Relaxed structures from a DFT study of Br on Te's site in BiSbTe3 (P2/m)

They can include metastable forms and reference structures, such as a clean host or a free molecule. Learned potentials proposed many of the starting structures, and made any amorphous part.

A periodic cell (Bi10BrSb10Te29, charge +1), relaxed in r2SCAN+rVV10:
50
Lattice="-7.5259 8.6777 0.0044 5.0161 4.3389 10.3884 2.5098 8.6777 -10.3928" pbc="T T T"
Sb 1.112 10.848 -8.538
Bi -2.548 13.04 -8.294
Te 0.087 8.691 -6.719
Te 0.102 12.982 -6.716
Te -3.811 15.232 -6.612
Te -1.191 6.514 -3.785
Te -1.198 10.842 -3.759
Te -1.214 15.191 -3.781
Te 2.438 8.718 -3.697
Te -5.105 13.019 -3.683
Te 2.431 12.995 -3.718
Sb 1.186 15.154 -2.062
Sb 1.226 6.497 -2.005
Bi -2.478 8.67 -2.036
Sb -6.279 10.831 -1.972
Sb 1.25 10.831 -1.98
Bi -2.498 12.986 -2.041
Bi 5.016 12.994 -2.032
Bi -2.486 17.394 -2.045
Te -0.006 4.347 -0.03
Te 0.009 8.673 0.006
Te -3.752 10.848 -0.012
Te 3.766 10.847 0.005
Te 0.005 13.034 0.004
Te 3.778 15.21 0.037
Te 0.008 17.332 0.019
Te -3.772 6.528 0.06
Te 3.756 6.486 0.056
Bi 2.57 4.435 1.941
Bi -4.97 8.602 1.926
Sb -1.197 6.513 2.017
Sb -1.233 10.856 1.996
Sb 6.283 10.859 2.002
Sb -1.21 15.21 2.018
Bi 2.505 8.712 2.058
Bi 2.464 13.012 2.061
Br 1.24 2.178 3.58
Te -2.408 8.663 3.671
Te 5.117 8.676 3.702
Te -2.428 13 3.691
Te 1.242 6.501 3.77
Te 1.199 10.85 3.786
Te 1.206 15.181 3.804
Te 3.818 6.483 6.601
Te -3.721 10.845 6.634
Te -0.094 8.691 6.696
Te -0.097 13.012 6.715
Bi 2.558 8.629 8.275
Sb -1.277 10.842 8.416
Te -2.508 13.005 10.384

A periodic cell (Bi10BrSb10Te29, charge +1), relaxed in r2SCAN+rVV10:
50
Lattice="-7.5259 8.6777 0.0044 5.0161 4.3389 10.3884 2.5098 8.6777 -10.3928" pbc="T T T"
Sb 1.288 10.85 -8.391
Bi -2.506 13.019 -8.377
Te 0.09 8.658 -6.712
Te 0.104 13.002 -6.718
Te -3.78 15.218 -6.664
Te 3.72 10.84 -6.611
Te -1.205 10.843 -3.789
Te -1.232 6.526 -3.734
Te 2.407 8.69 -3.68
Te 2.424 13.033 -3.682
Te -5.11 13.063 -3.709
Te -1.222 15.147 -3.73
Bi -2.486 8.646 -2.074
Sb -6.351 10.824 -2.097
Bi -2.478 13.012 -2.079
Sb 1.261 6.503 -1.962
Sb 1.226 10.826 -2.005
Bi 5.023 12.975 -2.044
Sb 1.256 15.154 -1.958
Bi -2.511 17.341 -2.019
Te 0.006 4.328 0.002
Te -3.761 6.521 -0.011
Te -7.511 8.683 -0.016
Te -0.001 8.686 -0.011
Br -3.758 10.845 -0.007
Te 3.766 10.854 -0.009
Te -0.011 13.012 0.012
Te -3.757 15.165 0.009
Te 3.769 15.172 0.001
Te 0.002 17.358 -0.002
Sb -1.262 6.492 1.952
Bi 2.524 8.669 1.99
Sb 6.278 10.867 1.956
Bi 2.503 13.051 2.031
Sb -1.23 15.191 2.007
Bi 2.485 4.362 2.069
Bi -5.043 8.675 2.07
Sb -1.17 10.851 2.088
Te 1.234 6.481 3.726
Te -2.408 8.63 3.701
Te 5.112 8.69 3.671
Te -2.412 13.012 3.709
Te 1.211 10.83 3.765
Te 1.224 15.205 3.767
Te 3.806 6.519 6.612
Te -3.73 10.819 6.62
Te -0.092 8.659 6.713
Te -0.088 13.015 6.671
Bi 2.497 8.675 8.39
Sb -1.28 10.826 8.377

A periodic cell (Bi10BrSb10Te29, charge +1), relaxed in r2SCAN+rVV10:
50
Lattice="-7.5259 8.6777 0.0044 5.0161 4.3389 10.3884 2.5098 8.6777 -10.3928" pbc="T T T"
Bi -2.54 13.013 -8.389
Sb 1.254 10.877 -8.324
Te 0.08 8.644 -6.668
Te 0.103 12.979 -6.721
Te 3.737 10.852 -6.611
Te -3.788 15.161 -6.621
Te -1.207 10.841 -3.753
Te -1.21 15.155 -3.752
Te -1.225 6.506 -3.747
Te 2.407 8.672 -3.703
Te -5.122 13.001 -3.666
Te 2.457 13.033 -3.689
Sb -6.262 10.867 -2.065
Bi 4.986 12.998 -2.082
Sb 1.222 6.503 -1.974
Bi -2.524 8.661 -2.036
Sb 1.245 10.806 -2.01
Bi -2.485 12.99 -2.01
Sb 1.231 15.183 -1.96
Bi -2.513 17.335 -2.048
Te -0.004 4.333 0.012
Te -3.771 6.513 -0.007
Te -0.01 8.685 -0.009
Te -3.781 10.844 0.01
Te 3.778 10.846 -0.017
Te 0.005 13.006 0
Te -3.763 15.183 0
Te 3.767 15.173 0
Te 0 17.359 -0.021
Sb -1.235 6.499 1.948
Bi 2.505 4.353 2.04
Bi 2.479 8.698 2.001
Sb 6.258 10.817 2.049
Sb -1.252 10.879 1.999
Bi 2.516 13.028 2.031
Sb -1.231 15.179 1.966
Bi -4.99 8.693 2.076
Te 1.205 6.532 3.741
Te -2.46 8.657 3.681
Te 5.117 8.69 3.653
Te 1.203 10.849 3.744
Te -2.413 13.018 3.694
Te 1.22 15.181 3.741
Te 3.784 6.53 6.613
Te -3.741 10.834 6.603
Te -0.106 8.709 6.711
Te -0.083 13.045 6.657
Sb -1.262 10.805 8.32
Bi 2.53 8.673 8.384
Br 5.014 4.339 10.38

A periodic cell (Bi20BrSb20Te59, charge +1), relaxed in r2SCAN+rVV10:
100
Lattice="10.0357 4.3389 -10.3972 -2.5098 13.0166 10.3928 12.5419 4.3389 10.384" pbc="T T T"
Te 7.593 4.34 -6.718
Te 11.208 6.511 -6.624
Te 13.867 6.506 -3.768
Te 9.969 4.343 -3.682
Te 6.323 6.479 -3.74
Te 9.959 8.662 -3.69
Bi 5.05 4.366 -2.081
Bi 12.562 8.688 -2.056
Sb 8.784 6.498 -1.958
Sb 16.283 6.505 -2.009
Sb 8.761 10.838 -2.006
Te 0.014 0.008 -0.006
Br 3.763 2.171 -0.002
Te 7.513 4.335 0.002
Te 3.76 6.488 0.003
Te 11.287 6.517 -0.005
Te 7.522 8.677 0.007
Te 15.05 8.68 -0.014
Te 11.289 10.849 -0.011
Te 7.529 13.021 -0.015
Bi 10.034 4.365 1.995
Sb 6.282 6.514 1.984
Sb 13.821 6.514 1.991
Bi 2.514 8.687 2.003
Bi 10.015 8.685 2.038
Bi 17.545 8.682 2.018
Sb 13.811 10.85 1.984
Sb 21.329 10.849 1.977
Sb 6.291 10.86 1.998
Bi 10.039 13.014 2.001
Bi 17.542 13.007 2.031
Sb 6.269 15.201 1.951
Sb 13.816 15.187 1.988
Bi 2.476 4.361 2.076
Bi 10.002 17.332 2.072
Te 5.086 4.358 3.719
Te 1.204 6.484 3.739
Te 8.713 6.516 3.747
Te 5.086 8.696 3.685
Te 12.613 8.688 3.68
Te 16.233 10.847 3.748
Te 5.093 13.038 3.682
Te 12.613 13.021 3.678
Te 20.133 13.014 3.676
Te 8.73 15.22 3.732
Te 16.239 15.189 3.746
Te 12.61 17.347 3.714
Te 16.237 6.515 3.75
Te 8.719 10.875 3.753
Te 3.831 6.525 6.636
Te 11.36 6.503 6.621
Te 11.356 10.848 6.63
Te 3.844 15.187 6.615
Te 11.362 15.19 6.628
Te 18.875 15.162 6.623
Te 7.462 4.342 6.706
Te -0.07 8.664 6.705
Te 7.458 8.687 6.701
Te 14.984 8.689 6.662
Te 3.813 10.877 6.651
Te 7.462 13.024 6.7
Te 14.982 13.017 6.697
Te 14.982 17.348 6.694
Sb 13.724 6.51 8.279
Bi 2.541 13 8.314
Bi 10.053 13.03 8.345
Bi 17.578 17.352 8.338
Bi 10.034 4.316 8.384
Sb 6.262 6.518 8.397
Bi 2.503 8.672 8.386
Bi 10.04 8.696 8.367
Sb -1.265 10.845 8.405
Sb 6.265 10.865 8.419
Sb 13.78 10.851 8.387
Bi 17.555 13.023 8.376
Sb 6.266 15.19 8.398
Sb 13.784 15.187 8.391
Bi 10.049 17.355 8.358
Te 8.781 6.511 10.386
Te 5.018 8.688 10.389
Te 12.551 8.673 10.383
Te 8.78 10.849 10.387
Te 1.256 10.872 10.387
Te 5.009 13.026 10.39
Te 12.541 13.011 10.384
Te 8.778 15.188 10.386
Te 16.306 15.188 10.386
Te 12.546 17.357 10.388
Te 16.308 19.521 10.381
Sb 11.294 10.833 12.354
Bi 7.519 13.002 12.407
Sb 11.297 15.182 12.376
Bi 15.032 17.349 12.431
Sb 3.834 15.187 12.495
Te 10.102 13.011 14.071
Te 13.727 15.173 14.136
Te 10.096 17.356 14.067
Te 6.198 15.195 14.152
Te 8.846 15.182 17.025
Te 12.473 17.34 17.055

A periodic cell (Bi10BrSb10Te29, charge +1), relaxed in HSE06:
50
Lattice="-7.5259 8.6777 0.0044 5.0161 4.3389 10.3884 2.5098 8.6777 -10.3928" pbc="T T T"
Sb 1.286 10.86 -8.4
Bi -2.512 13.023 -8.388
Te 0.099 13.009 -6.753
Te 0.087 8.664 -6.75
Te -3.792 15.228 -6.698
Te 3.705 10.846 -6.648
Te -1.225 6.528 -3.699
Te -1.189 10.842 -3.75
Te -5.106 13.054 -3.677
Te -1.218 15.138 -3.695
Te 2.416 8.681 -3.647
Te 2.428 13.027 -3.648
Bi -2.473 8.634 -2.068
Sb -6.354 10.817 -2.098
Bi -2.465 13.017 -2.073
Sb 1.258 6.498 -1.954
Sb 1.227 10.818 -1.997
Bi 5.028 12.968 -2.029
Sb 1.253 15.144 -1.95
Bi -2.503 17.34 -2.005
Te 0.002 4.33 0.003
Te -3.756 6.515 -0.009
Te -7.512 8.681 -0.015
Te 0.004 8.684 -0.011
Br -3.759 10.843 -0.006
Te 3.765 10.854 -0.011
Te -0.006 13.014 0.013
Te -3.763 15.17 0.006
Te 3.766 15.172 0.001
Te 0.004 17.355 -0.003
Sb -1.256 6.5 1.945
Sb 6.277 10.875 1.941
Bi 2.522 8.669 1.975
Bi 2.5 13.055 2.018
Sb -1.225 15.2 1.999
Bi 2.474 4.373 2.061
Bi -5.055 8.67 2.066
Sb -1.169 10.86 2.093
Te 5.111 8.696 3.636
Te 1.231 6.481 3.692
Te -2.414 8.636 3.669
Te 1.195 10.834 3.729
Te -2.416 13.022 3.683
Te 1.212 15.209 3.727
Te 3.825 6.51 6.651
Te -0.09 8.655 6.745
Te -3.716 10.817 6.659
Te -0.091 13.006 6.702
Bi 2.498 8.676 8.403
Sb -1.285 10.816 8.386

A periodic cell (Bi10BrSb10Te29, net moment 1 μB), relaxed in HSE06:
50
Lattice="-7.5259 8.6777 0.0044 5.0161 4.3389 10.3884 2.5098 8.6777 -10.3928" pbc="T T T"
Sb 1.284 10.858 -8.417
Bi -2.508 13.025 -8.394
Te 0.086 8.66 -6.766
Te 0.096 13.001 -6.765
Te 3.706 10.839 -6.654
Te -3.796 15.227 -6.714
Te -1.22 6.53 -3.689
Te -1.19 10.846 -3.745
Te -5.109 13.059 -3.663
Te -1.214 15.138 -3.682
Te 2.417 8.687 -3.633
Te 2.428 13.028 -3.633
Bi -2.471 8.641 -2.076
Sb -6.349 10.823 -2.094
Bi -2.471 13.014 -2.07
Sb 1.23 10.824 -1.982
Bi 5.031 12.971 -2.023
Bi -2.504 17.338 -2.001
Sb 1.258 6.502 -1.94
Sb 1.252 15.145 -1.939
Te 0.007 4.33 0.004
Te -3.761 6.52 -0.01
Te -7.509 8.678 -0.012
Te -0.002 8.681 -0.012
Br -3.76 10.843 -0.004
Te 3.758 10.85 -0.013
Te -0.012 13.011 0.009
Te -3.76 15.166 0.008
Te 3.773 15.175 0.002
Te 0.003 17.353 -0.003
Sb -1.255 6.501 1.931
Sb 6.279 10.878 1.929
Bi 2.522 8.668 1.968
Bi 2.497 13.053 2.011
Sb -1.225 15.203 1.988
Bi 2.474 4.367 2.07
Bi -5.049 8.672 2.064
Sb -1.173 10.859 2.09
Te 5.107 8.69 3.621
Te 1.225 6.478 3.682
Te -2.412 8.63 3.659
Te 1.198 10.834 3.716
Te -2.414 13.014 3.676
Te 1.214 15.208 3.716
Te 3.821 6.513 6.665
Te -3.719 10.817 6.67
Te -0.091 13.011 6.71
Te -0.087 8.658 6.758
Bi 2.497 8.679 8.412
Sb -1.28 10.818 8.396

A periodic cell (Bi10BrSb10Te29, charge +1), relaxed in DD-RSH-CAM:
50
Lattice="-7.5259 8.6777 0.0044 5.0161 4.3389 10.3884 2.5098 8.6777 -10.3928" pbc="T T T"
Sb 1.288 10.857 -8.397
Bi -2.51 13.022 -8.378
Te 0.09 8.66 -6.723
Te 0.101 13.006 -6.727
Te -3.788 15.225 -6.668
Te 3.709 10.846 -6.613
Te -1.194 10.843 -3.785
Te -1.229 6.527 -3.729
Te 2.412 8.683 -3.673
Te 2.425 13.031 -3.674
Te -5.108 13.058 -3.707
Te -1.221 15.14 -3.727
Bi -2.477 8.64 -2.076
Sb -6.356 10.822 -2.103
Bi -2.47 13.014 -2.082
Sb 1.256 6.501 -1.957
Sb 1.225 10.822 -2.001
Bi 5.027 12.97 -2.039
Sb 1.25 15.148 -1.953
Bi -2.505 17.34 -2.015
Te 0.003 4.329 0.003
Te -3.758 6.517 -0.011
Te -7.51 8.683 -0.015
Te 0.002 8.685 -0.01
Br -3.759 10.843 -0.006
Te 3.764 10.854 -0.011
Te -0.008 13.011 0.013
Te -3.761 15.167 0.007
Te 3.767 15.173 0.001
Te 0.005 17.355 -0.003
Sb -1.254 6.497 1.948
Sb 6.279 10.872 1.944
Bi 2.523 8.67 1.985
Bi 2.501 13.053 2.028
Sb -1.224 15.198 2.003
Bi 2.478 4.368 2.069
Bi -5.051 8.673 2.075
Sb -1.167 10.856 2.097
Te 1.236 6.482 3.722
Te -2.412 8.631 3.698
Te 5.113 8.695 3.664
Te -2.414 13.02 3.71
Te 1.201 10.832 3.762
Te 1.217 15.209 3.761
Te 3.819 6.513 6.619
Te -3.721 10.817 6.625
Te -0.091 8.656 6.718
Te -0.093 13.008 6.675
Bi 2.497 8.675 8.393
Sb -1.286 10.819 8.382

A periodic cell (Bi10BrSb10Te29, net moment 1 μB), relaxed in DD-RSH-CAM:
50
Lattice="-7.5259 8.6777 0.0044 5.0161 4.3389 10.3884 2.5098 8.6777 -10.3928" pbc="T T T"
Sb 1.286 10.855 -8.413
Bi -2.507 13.024 -8.383
Te 0.09 8.657 -6.74
Te 0.099 12.999 -6.739
Te -3.793 15.224 -6.683
Te 3.71 10.839 -6.619
Te -1.195 10.846 -3.781
Te -1.224 6.529 -3.721
Te 2.414 8.688 -3.659
Te 2.424 13.032 -3.659
Te -5.111 13.063 -3.694
Te -1.217 15.14 -3.714
Bi -2.475 8.646 -2.084
Sb -6.35 10.827 -2.099
Bi -2.476 13.012 -2.08
Sb 1.228 10.828 -1.986
Bi 5.03 12.973 -2.034
Bi -2.505 17.338 -2.012
Sb 1.257 6.505 -1.943
Sb 1.249 15.149 -1.942
Te 0.009 4.328 0.004
Te -3.763 6.521 -0.012
Te -7.507 8.68 -0.012
Te -0.004 8.683 -0.012
Br -3.761 10.844 -0.004
Te 3.757 10.85 -0.013
Te -0.014 13.009 0.009
Te -3.758 15.163 0.008
Te 3.774 15.175 0.003
Te 0.004 17.353 -0.003
Sb -1.253 6.498 1.934
Sb 6.282 10.874 1.932
Bi 2.523 8.668 1.979
Bi 2.498 13.051 2.022
Sb -1.224 15.2 1.993
Bi 2.478 4.362 2.079
Bi -5.044 8.675 2.073
Sb -1.172 10.855 2.095
Te 5.108 8.69 3.649
Te 1.229 6.479 3.713
Te -2.409 8.625 3.689
Te 1.204 10.833 3.75
Te -2.413 13.013 3.703
Te 1.219 15.209 3.751
Te 3.814 6.514 6.632
Te -3.724 10.817 6.635
Te -0.088 8.659 6.73
Te -0.092 13.013 6.682
Bi 2.497 8.678 8.401
Sb -1.281 10.821 8.391
